First-principles data

Cd3HgZnTe5 in Cm by HSE06 -> calculated band gap 1.33 eV
cubic perovskite SrVO3, -1% isotropic strain within the (110) plane by LDA -> calculated band gap 0.00 eV